Calculated properties

According to RPBE, Ta substituting for Co at the Σ11 (113)[1-10] symmetric tilt grain boundary in fluorite CoSi2 (1.07 solute atoms per nm²) (remark: not checked against measurements) has a segregation energy at the most favorable site relative to the corresponding bulk CoSi<sub>2</sub> site, negative if segregating of -2.05 eV.